* Sc2Rh3Sn (P-3m1), 119Sn Mössbauer parameters: DFT (r2SCAN) δ_IS (Sn, rel. to CaSnO3 or SnO2) 1.33 mm/s, QS(Sn) 0.39 mm/s, electric field gradient V_zz at Sn -4.75 ×10²¹ V/m², asymmetry parameter η of the Sn EFG tensor 0.00
* RbSn2Br5 (I4/mcm), 119Sn Mössbauer parameters: r2SCAN+rVV10 δ_IS (Sn, rel. to CaSnO3 or SnO2) 3.95 mm/s, QS(Sn) -1.13 mm/s, electric field gradient V_zz at Sn 12.7 ×10²¹ V/m², asymmetry parameter η of the Sn EFG tensor 0.66